When Al3AsGa5Sb7 in Pm is calculated with TM (remark: doubtful: it includes the strain energy of another functional's geometry), the ΔHf is -0.08 eV/atom. We ran r2SCAN meta-GGA on Cd3Ga2 in P-3m1 (remark: without LO-TO splitting) and found that its highest phonon wavenumber at q = 0 (without LO–TO splitting) is 139 cm⁻¹.